Computed values

Within r2SCAN, Al$_3$Hf$_3$Zn (#12) is found to have a shortest Zn–Al distance of 2.50 Å, a shortest Al–Al distance of 2.58 Å, a shortest Hf–Zn distance of 2.81 Å and a shortest Hf–Al distance of 2.83 Å.

Within r2SCAN+rVV10, AgBr$_5$HgRb (#15) is found to have a shortest Hg–Br distance of 2.60 Å, a shortest Ag–Br distance of 2.61 Å and a shortest Rb–Br distance of 3.41 Å.

NiRu$_5$Sc$_6$ (#71) was studied in r2SCAN, where its shortest Sc–Ru distance equals 2.74 Å and its shortest Sc–Ni distance equals 2.77 Å.

Within r2SCAN, La$_2$Li$_3$NpS$_6$ (#12) is found to have a shortest Li–S distance of 2.71 Å, a shortest Np–S distance of 2.81 Å and a shortest La–S distance of 2.88 Å.

Within r2SCAN+rVV10, C$_8$H$_{22}$Br$_2$Si$_3$ (#15) is found to have a shortest C–H distance of 1.09 Å, a shortest Si–C distance of 1.87 Å and a shortest C–Br distance of 1.98 Å.

Within r2SCAN, AlFeGa (#107) is found to have a shortest Fe–Al distance of 2.53 Å and a shortest Fe–Ga distance of 2.53 Å.

BeSnTe$_4$Tl$_2$ (#121) was studied in r2SCAN+rVV10, where its shortest Be–Te distance equals 2.52 Å, its shortest Sn–Te distance equals 2.76 Å and its shortest Tl–Tl distance equals 3.40 Å.

RhSn$_2$Y (#63) was studied in r2SCAN, where its shortest Rh–Sn distance equals 2.74 Å and its shortest Y–Rh distance equals 2.95 Å.